First-principles data

Compound & Space group & System & Method & Remark & Result \\
\hline
bare Ir(111) & - & band of the symmetric N-C stretch of CH3 bonded to N (4 modes per cell) at the reacting site after the step Hf(NMe2)4 → Hf(NMe2)3* + NMe2*, 1.0 nm² cell & rev-vdW-DF2 & not checked against measurements; the product may have lower forms & infrared intensity (per cell, field normal to the surface) 45 km/mol \\
bare Ru(0001) & - & band of the rock of CH2 bonded to C and three Ru (one mode per cell) at the reacting site before the step ZnEt* → Zn* + Et* (earlier: ZnEt2 dissociates at its bond to Et), 1.0 nm² cell & r2SCAN+rVV10 & not checked against measurements & infrared intensity (per cell, field normal to the surface) 0.0 km/mol \\
breaking of the Si-N bond by OH⁻(aq) in SiN_x modeled as the cluster SiF$_3$-N(SiH$_3$)$_2$ & - & plus 4 explicit H2O, etchant conc. 1 M, proceeding associatively & PBE0-D3(BJ)/SMD//B3LYP-D4 & this method missed its lab check; the change with temperature is unreliable; ωB97M-V's Si-N barriers are far below those from measured etch rates & log10 of the Eyring rate per bond in s⁻¹ (80 °C, 1 mol/L of etchant) 2.0 \\
carbon & Fd$\bar{3}$m & Zn interstitial (Zn$_{i}$) & HSE & - & distance from the Zn atom to its nearest neighbour, C (charge +2) 1.73 Å; distance from the Zn atom to its nearest neighbour, C (charge 0) 1.71 Å; distance from the Zn atom to its nearest neighbour, C (charge -1) 1.75 Å; distance from the Zn atom to its nearest neighbour, C (charge -2) 1.76 Å \\
tantalum disilicide & P6$_2$22 & C40 phase, pure shear stress on the (0001) plane in the [$\bar{1}$2$\bar{1}$0] direction & r²SCAN & this method missed its lab check & ideal shear strength (first peak of the true stress) 22.6 GPa; ratio of the ideal strength to the shear modulus 0.150 \\
an extra Ir atom in densified amorphous SiO2 & - & mean over cells' lowest sites & DD-PBE0 on r2SCAN geometries & not checked against measurements; the glass is a bond-switching model & transition level above valence band (+3/+2) 2.22 eV; transition level above valence band (+2/+1) 4.37 eV; transition level above valence band (+1/0) 4.71 eV; transition level above valence band (0/-1) 6.76 eV \\
amorphous In-Ga oxide (In:Ga = 1:5) & - & O atom (bonded to 1 In and 2 Ga at 1.83 to 2.13 Å), defect-free, quenched sample 5 & LAK on r2SCAN geometries & such values missed their lab check; a learned potential made the glass & quadrupole coupling C_Q of ¹⁷O 4.72 MHz \\
AlHI$_2$* → AlI$_2$* + H* on η2-CuAl(001) (Al/Cu-terminated, axis convention b < c < a) & - & - & harmonic transition-state theory on r2SCAN+rVV10//rev-vdW-DF2 & the same calculation in rev-vdW-DF2 missed its lab check on barriers & log10 of the forward rate constant in s⁻¹ (200 °C) 7.5; log10 of the forward rate constant in s⁻¹ (300 °C) 8.5; log10 of the forward rate constant in s⁻¹ (400 °C) 9.3; log10 of the backward rate constant in s⁻¹ (300 °C, per site at unit coverages) 9.9; log10 of the reaction probability per collision from the gas (300 °C) 0.0 \\
α-cristobalite SiO2(101) with 4.9 single silanols per nm² & - & band of the antisymmetric deformation of CH3 bonded to Si (6 modes per cell) at the reacting site before the step O-SiMe3* + GaMe3 → O-GaMe2* + SiMe4 (earlier: SiMe3(NMe2) binds at O-H and loses NMe2 as HNMe2), 1.6 nm² cell & GGA-PBEsol & such values missed their lab check in r2SCAN+rVV10 & harmonic wavenumber (intensity-weighted mean) 1388 cm-1 \\
amorphous InZnO_x (In/Zn = 2/1) & - & O atom (bonded to 3 In and 1 Zn at 2.10 to 2.30 Å), pristine structure from quench run 7 & LAK on r2SCAN geometries & such values missed their lab check; a learned potential made the glass & quadrupole coupling C_Q of ¹⁷O 1.35 MHz \\
amorphous GaZnO_x (Ga/Zn = 2/1) & - & O atom (bonded to 1 Ga and 3 Zn at 1.90 to 2.03 Å), pristine structure from quench run 6 & LAK on r2SCAN geometries & such values missed their lab check; a learned potential made the glass & quadrupole coupling C_Q of ¹⁷O -3.03 MHz \\
amorphous GaZnO_x (Ga/Zn = 1/2) & - & O atom (of a hydroxyl; neighbours Ga at 2.04 Å (which has 5 O), Zn at 2.08 Å (4 O); H at 0.979 Å; 0.98 Å from the defect) at interstitial H (charge +1; as a hydroxyl; nearest metals Ga at 2.4 Å, Zn at 2.5 Å, Zn at 2.6 Å, Zn at 2.8 Å and Ga at 2.9 Å), 1 eV broadening, energies calibrated against the measured ZnO peak & r2SCAN with a full core hole & such values missed their lab check; a learned potential made the glass; includes a lasting rearrangement of the glass & onset of the O K-edge absorption (where the cross-section reaches 0.25 Mb) 533.49 eV; centroid of the O K-edge absorption (over 528 to 548 eV) 539.14 eV; peak energy of the O K-edge absorption (1st of 2 peaks) 535.3 eV; peak energy of the O K-edge absorption (2nd of 2 peaks) 537.4 eV \\